Computed values

Task: estimate the B2GP-PLYP-D3(BJ)//ωB97X-D3(BJ) result for the gas-phase dissociation InCl2(dmae) → InCl2 + dmae (dmae: 2-dimethylaminoethoxo) (remark: not checked against measurements).
Answer: dissociation energy at 0 K 4.18 eV